First-principles data

Q: What does r2SCAN meta-GGA give for a Si dangling bond (backed by two Si and one Ge, a model of the Pb1 centre) with Sb in place of the Si near the interface of SiO2/Si0.75Ge0.25(001) strained to Si (d_int = 1.0 Å (in Si0.75Ge0.25, from interface #1)) (remark: one site in one model; not checked against measurements)?
A: The passivation reaction energy (negative if exothermic) exchanging atoms with rhombohedral Sb and Si (Fermi level at mid-gap of Si0.75Ge0.25) is -0.71 eV.